With hybrid DFT (HSE06), we obtain for neutral antisite S on the Se sublattice in Ba$_2$S$_2$Se$_2$Ta [I4/mmm] (calculated in a cell of 35 atoms) a density of electronic states g(E) within roughly 0.4 eV on either side of the Fermi level of 0.336 states/eV per atom.